DFT results

1. KTl2Np3O12 (R-3m, No. 166): r2SCAN meta-GGA density-of-states mass of conduction electrons 26 mₑ, effective density of states in the conduction band at 300 K 3.3e+21 cm⁻³, E_CB2 − E_CB1 0.00 eV, hole effective mass 2.0 mₑ, m_h* (DOS) 1.9 mₑ, effective density of states at the valence band edge at 300 K 6.8e+19 cm⁻³